First-principles data

Crystal	Space group	Case	Functional	Work function Φ [eV]
PdCu4Zn5	-	(110) film, about 8 Å thick, with Mg for the outermost Zn	DFT-HSE06	3.97
monoclinic Au2 La8 Pt1 (110)	C2/m	15.0 Å film	DFT-r2SCAN	2.73